harmonic transition-state theory on r2SCAN+rVV10//rev-vdW-DF2 predicts that the reaction Ru(chd)(CO)3* → Ru(cyclo[CH2CHCHCHCHCH])(CO)3* + H* on Ru(10-15) (chd: 1,3-cyclohexadiene) (remark: the same calculation in rev-vdW-DF2 missed its lab check on barriers; the barrier may be far too high, as the path may not begin at the reactant's lowest pose; it probably has a faster way to split) has a 200 °C forward rate constant, log10(k/s⁻¹) of 2.2, a 300 °C forward rate constant, log10(k/s⁻¹) of 4.0 and a 400 °C forward rate constant, log10(k/s⁻¹) of 5.2.
rev-vdW-DF2 predicts that H on IrSi(011) (b < a < c), Si-terminated and precovered with 15.3 Si adatoms/nm² (lateral cell area: 1.57 nm²) (remark: the surface itself rearranges; the layer is metastable) has a Bader charge on the adsorbate (net) of -0.62 e, a work-function difference between the surface with and without the adsorbate of -0.05 eV and a largest harmonic frequency of the adsorbed species of 2057 cm⁻¹.
transition-state theory on r2SCAN+rVV10 predicts that the reaction Ge-Se + H2O → Ge-OH + H-Se of one molecule with one Ge-Se bond in GeSe with an amorphous structure (one scissile bond of 2.52 Å selected for a low-lying transition state, with 3 Se around the target Ge and 2 Ge around the leaving Se, whose other bond is at 89° to it) (remark: not checked against measurements; a learned potential made the glass; may be several orders of magnitude too high; the attacked bond doesn't fully break; a higher saddle may lie on the way; no tunnelling or back reaction) has a log10 rate coefficient (s⁻¹, molecule already at the bond, 25 °C) of -0.4 and a log₁₀ of the pseudo-first-order rate constant per bond in s⁻¹, in equilibrium with gas at 1 bar and 25 °C of -1.7.
r2SCAN+rVV10//rev-vdW-DF2 predicts that SiHI2 on Si-terminated TaSi2(10-12) with 7.9 preadsorbed CH3 per nm² (lateral cell area: 1.53 nm²) (remark: the same calculation in rev-vdW-DF2 missed its lab check on clean surfaces; the surface itself rearranges; an adsorbed state may be short-lived; the layer has a lower arrangement that the search missed) has a ΔΔE_ads vs. clean surface (positive = weaker binding) of 0.33 eV.
r2SCAN+rVV10 gives polar orthorhombic (Pca21) HfO2 with Y on 12.5% of the cation sites and compensating vacancies on 3.12% of the O sites ((001) film at -2% biaxial strain, one quasi-random Hf28Y4O62 cell, uniform polarization reversal with oxygen crossing the cation planes, through Pbcm) (remark: not checked against measurements) a polarisation switching barrier of 195.3 meV per formula unit, an energy of the switched state relative to the initial state, with the dopant sites unchanged of 23.1 meV per formula unit and a ferroelectric polarization Ps along c, half of the total reversal 2P_s of 71.3 μC/cm2.
r²SCAN predicts that O_i in a-Ga-Zn-O (Ga:Zn = 1:2) (at a site where it rests at charge 0 as a peroxide ion, with O bonded to Zn at 1.97 Å, Ga at 2.21 Å, Zn at 2.24 Å, and O bonded to Zn at 1.93 Å, Zn at 2.00 Å) (remark: a learned potential made the glass; not checked against measurements, and a related check on crystals missed; the RPA puts such levels lower in energy; one site in one model; includes a lasting rearrangement of the glass) has a (−2/0) transition level below the conduction band of 1.29 eV.
r2SCAN-D4//ωB97X-D3(BJ) gives the gas-phase oxidative addition RhH(PF3)3 + H2O → RhH2(OH)(PF3)3 (remark: the same calculation in ωB97M-V missed its lab check on transition metals' reaction enthalpies; a species has a lower, rearranged form) an enthalpy of reaction at 298 K of 24.2 kJ/mol.
RPBE on r2SCAN geometries predicts that V at an Ru site in a-Ru50Ti50 (average over sites) (remark: not checked against measurements; a learned potential made the glass) has an energy of substitution with V and Ru chemical potentials taken from the bulk elements of 0.52 eV.
r²SCAN predicts that an O atom (bonded to 3 Ga; 3.59 Å from the defect) at interstitial H (charge +1; as a hydroxyl; nearest metals Ga at 2.4 Å, Ga at 2.4 Å, Ga at 2.8 Å, Ga at 3.0 Å and Ga at 3.3 Å) in glassy Ga2O3 (remark: not checked against measurements; a learned potential made the glass; without the cell's charged background, about 0.2 eV higher per unit of positive charge; with the core hole its sign may differ) has an initial-state contribution to the O 1s binding energy shift from the average over O atoms in the defect-free film of 0.01 eV and a defect-induced initial-state shift in the O 1s binding energy of the same atom of 0.21 eV.
HSE06 ΔSCF on r2SCAN+rVV10 geometries gives an F atom (bonded to Si of the surface; one of 3 alike) of reacted NF3 (split into N (on Si) and 3 × F (on Si)) on Si(100)-(2×1), with one F on each dimer atom (coverage 0.85 per nm²) (remark: not checked against measurements; other products may be lower) a chemical shift ΔEb of the fluorine 1s binding energy relative to fluorine bonded to nitrogen in NF3 vapour of -1.79 eV.
HSE06 gives substitutional magnesium on the hafnium site complexed with substitutional tungsten on the hafnium site in ordered Hf0.5Zr0.5O2 (Pc, #7) (polar orthorhombic phase, Hf and Zr in alternate (001) planes, charge -2, spin 1, about C1 symmetry, nucleus: O with 1 W at 2.06 Å, 1 Hf at 2.13 Å and 1 Zr at 2.14 Å, 2.06 Å from the atom with the most spin) a l = 1 component of the spin population in the atom's PAW sphere of 0.017 electrons.
optB88-vdW//rev-vdW-DF2 gives O3(ads) → O2(ads) + O(ads) on Ir(211) at an O precoverage of 9.1 nm⁻² (lateral cell area: 1.09 nm²) (remark: the same calculation in rev-vdW-DF2 missed its lab check on clean surfaces' barriers; the layer rearranges into a higher form than its reference, and a lower one may exist; an adsorbed state may be short-lived; it may split as it lands; the layer has a lower arrangement that the search missed; the search may have missed a lower arrangement of the layer; no saddle, as the path falls straight to the products) an energy of the highest point on the proposed path relative to the adsorbed reactant of 0.18 eV.
rev-vdW-DF2 gives CH3OH adsorbed on Mo(110) already carrying 7.1 CO adsorbates per square nanometre (lateral cell area: 1.12 nm²) (remark: this method missed its lab check on clean surfaces) an Ead (negative = bound) of -1.17 eV and a ΔΔE_ads vs. clean surface (positive = weaker binding) of -0.33 eV.
RPBE//rev-vdW-DF2 predicts that SiHCl2 on Si-terminated Mo3Si(110) with 3.7 preadsorbed N(CH3)2 per nm² (lateral cell area: 1.35 nm²) (remark: the same calculation in rev-vdW-DF2 missed its lab check on clean surfaces; the search may have missed a lower arrangement of the layer) has a formation energy relative to HCl(g), SiH4(g) and H2(g) of -1.16 eV and a ΔΔE_ads vs. clean surface (positive = weaker binding) of 0.86 eV.
rev-vdW-DF2 predicts that Cu(CF3C(O)CC(CF3)O) adsorbed on Al/Cu-terminated θ-CuAl2(101) has a Bader charge on the adsorbate (net) of -2.84 e, an adsorption-induced work function shift Δφ for a surface area of 1.88 nm² per adsorbate of 0.33 eV and a largest harmonic frequency of the adsorbed species of 1513 cm⁻¹.
DD-PBE0 on HSE06 geometries gives substitutional scandium on the aluminum site complexed with a nitrogen vacancy defect in 2H-AlN (charge 0, spin 1/2, about Cs symmetry, nucleus: N with 4 Al at 1.89 to 1.92 Å, 3.58 Å from the atom with the most spin, mean of 2 alike) an a_iso(¹⁴N) of 5.69 MHz, a ¹⁴N anisotropic hyperfine constant b (A∥ = a + 2b) of 0.69 MHz, a ¹⁴N quadrupole coupling constant e²qQ/h of 0.44 MHz and an integrated spin magnetization in the atom's Voronoi volume of 0.014 electrons.
LAK with a full core hole on r2SCAN geometries predicts that an O atom (neighbours Ga at 1.85 Å (which has 4 O), Ga at 1.96 Å (5 O), Zn at 2.03 Å (4 O)) in amorphous Ga-Zn mixed oxide with a molar Ga-to-Zn ratio of 1:1 (quenched sample no. 4, free of defects, convolved with a 1 eV broadening function, energies calibrated on the observed peak of ZnO) (remark: such values missed their lab check; a learned potential made the glass) has a photon energy at which the O K-edge absorption cross section first reaches 0.25 Mb of 532.46 eV, a center of gravity of the O K-edge absorption from 528 to 548 eV of 538.27 eV, a position of the 1st of 2 absorption peaks at the O K edge of 534.5 eV and an O K-edge XAS peak position (peak 2 of 2) of 546.1 eV.
r2SCAN + T-matrix and Boltzmann transport predicts that Fe on In's site in bixbyite In2O3 (Ia-3) (S6-symmetric In site, charge +1, 4 unpaired electrons, no free-carrier scattering, 1e20 defects/cm³) (remark: this method missed its lab check on dopants that give free carriers; the defect's scattering is probably a little low; leaves out scattering by the defect's spin or reorientation; the change in the bonds probably reaches beyond the atoms calculated) has a κph at 300 K for a 20 nm phonon-boundary scattering length of 3.49 W/mK, a κph at 300 K for a 100 nm phonon-boundary scattering length of 5.73 W/mK and a κph at 300 K for a 1000 nm phonon-boundary scattering length of 9.61 W/mK.
RPBE//rev-vdW-DF2 gives surface-bound I atom on Al-terminated Ni2Al3(10-11) (remark: the same calculation in rev-vdW-DF2 missed its lab check) an Ead (negative = bound) of -2.94 eV and a reaction energy of formation from gaseous HI and gaseous H2 of -1.91 eV.
DD-RSH-CAM gives substitutional iron on the titanium site in rhombohedral BaTiO3 (R3m, #160) (remark: a further charge may be stable; this method missed its lab check) a lowest stable charge state of -2 e.
optB88-vdW//rev-vdW-DF2 predicts that the reaction AlH(EtCp)* → AlH* + (EtCp)* on Al-terminated NiAl(100) (remark: the same calculation in rev-vdW-DF2 missed its lab check; an adsorbate's ring lies on the surface, and has nearly left its metal; the barrier may be far too high, as the path may not begin at the reactant's lowest pose; no saddle, as the path falls straight to the products) has an energy of the highest point on the proposed path relative to the adsorbed reactant of 0.61 eV.
G0W0@ωB97X-D3(BJ)//ωB97X-D3(BJ) gives gaseous AlMe2(AsH3) (name: (arsine)dimethylaluminium) (remark: not checked against measurements) a binding energy of occupied level 7, counted from the highest, with levels of like energy grouped of 13.4 eV, a binding energy of occupied level 8, counted from the highest, with levels of like energy grouped of 13.5 eV, a binding energy of occupied level 9, counted from the highest, with levels of like energy grouped of 13.5 eV, a binding energy of occupied level 10, counted from the highest, with levels of like energy grouped of 13.6 eV, a binding energy of occupied level 11, counted from the highest, with levels of like energy grouped of 14.0 eV and a binding energy of occupied level 12, counted from the highest, with levels of like energy grouped of 21.3 eV.
r2SCAN+rVV10//rev-vdW-DF2 predicts that CHCCC adsorbed on Al/Ru-terminated RuAl(110) (remark: the same calculation in rev-vdW-DF2 missed its lab check; the slab's lower magnetic state isn't used) has a reaction energy of formation from gaseous CH4 and gaseous H2 of 5.91 eV.
r²SCAN gives substitutional silicon on the arsenic site complexed with substitutional tellurium on the arsenic site in zincblende GaAs (charge 0, Cs symmetry, local vibrational mode: the 3rd highest of 3, mainly a stretch of Ga-Si) a fraction of the mode's kinetic energy localized on the defect's Si atom of 0.77, a squared amplitude of the normalized mass-weighted eigenvector on a Ga atom 2.37 Å from the defect Si of 0.15, a squared amplitude of the normalized mass-weighted eigenvector on a Ga atom 2.35 Å from the defect Si of 0.06 and a vibration angle of the defect's Si atom from a ⟨110⟩ direction of 15 degrees.